With PET-OMAD-S (machine-learned potential), we obtain for tetragonal SrSc4Ga5 in P4/mmm a lowest optical phonon at the zone centre (negative if imaginary) of 61.08 cm⁻¹.
With EAM (force field), we obtain for Co3Pd5 in P4/mmm a lowest optical phonon at the zone centre (negative if imaginary) of 62.33 cm⁻¹.